First-principles data

Calculations on Sb3AsTe2 (C2/c) with r2SCAN+rVV10 yield a hyperbolic bandwidth of 0.00 eV, a chroma √(a*² + b*²) of 0.0, a L* value of 95.2, a colour coordinate a* of 0.00, a b* component in CIE L*a*b* color space of 0.0 and a minimum ħω_p over polarizations of 7.75 eV.
Calculations on Ni2GeSi (P2_1/m) with DFT (r2SCAN) yield a hyperbolic bandwidth of 0.00 eV, a chroma √(a*² + b*²) of 5, a L* value of 78, a colour coordinate a* of -1, a b* component in CIE L*a*b* color space of 5 and a minimum ħω_p over polarizations of 4.74 eV.
With DFT (r2SCAN), we obtain for GeSb3Te6 (R3) a hyperbolic bandwidth of 0.00 eV, a chroma √(a*² + b*²) of 2, a L* value of 84, a colour coordinate a* of -1, a b* component in CIE L*a*b* color space of -1 and a minimum ħω_p over polarizations of 1.87 eV.
With r2SCAN+rVV10, we obtain for Sn2Te3 (R-3m) a hyperbolic bandwidth of 0.00 eV, a chroma √(a*² + b*²) of 13, a L* value of 69, a colour coordinate a* of 9, a b* component in CIE L*a*b* color space of -9 and a minimum ħω_p over polarizations of 3.67 eV.
With DFT (r2SCAN), we obtain for Ti5Mn7 (P-3m1) a hyperbolic bandwidth of 0.00 eV, a chroma √(a*² + b*²) of 3, a L* value of 79, a colour coordinate a* of 1, a b* component in CIE L*a*b* color space of 3 and a minimum ħω_p over polarizations of 2.30 eV.
Calculations on La3IrSn (Pnma) with DFT (r2SCAN) yield a hyperbolic bandwidth of 0.00 eV, a chroma √(a*² + b*²) of 6, a L* value of 75, a colour coordinate a* of 3, a b* component in CIE L*a*b* color space of 5 and a minimum ħω_p over polarizations of 1.02 eV.
Calculations on Ta2C (Pbcn) with DFT (r2SCAN) yield a hyperbolic bandwidth of 0.00 eV, a chroma √(a*² + b*²) of 3, a L* value of 75, a colour coordinate a* of 2, a b* component in CIE L*a*b* color space of 2 and a minimum ħω_p over polarizations of 2.45 eV.
Calculations on ThTc2Si2 (I4/mmm) with DFT (r2SCAN) yield a hyperbolic bandwidth of 0.00 eV, a chroma √(a*² + b*²) of 4, a L* value of 69.3, a colour coordinate a* of 3, a b* component in CIE L*a*b* color space of -3 and a minimum ħω_p over polarizations of 4.06 eV.
With DFT (r2SCAN), we obtain for LaMg2Bi2 (P-3m1) a hyperbolic bandwidth of 0.46 eV, a chroma √(a*² + b*²) of 2, a L* value of 71, a colour coordinate a* of 0.00, a b* component in CIE L*a*b* color space of 2 and a minimum ħω_p over polarizations of 1.13 eV.
With DFT (r2SCAN), we obtain for Pt3Si4 (C2/m) a hyperbolic bandwidth of 0.00 eV, a chroma √(a*² + b*²) of 9, a L* value of 73, a colour coordinate a* of 4, a b* component in CIE L*a*b* color space of 8 and a minimum ħω_p over polarizations of 5.01 eV.
Calculations on Zr2Se (Pnnm) with r2SCAN+rVV10 yield a hyperbolic bandwidth of 0.00 eV, a chroma √(a*² + b*²) of 3, a L* value of 77, a colour coordinate a* of 0.00, a b* component in CIE L*a*b* color space of 3 and a minimum ħω_p over polarizations of 1.61 eV.
Calculations on ZrNi3Ga2 (P6_3/mmc) with DFT (r2SCAN) yield a hyperbolic bandwidth of 0.00 eV, a chroma √(a*² + b*²) of 3, a L* value of 75.3, a colour coordinate a* of 1, a b* component in CIE L*a*b* color space of 2 and a minimum ħω_p over polarizations of 2.12 eV.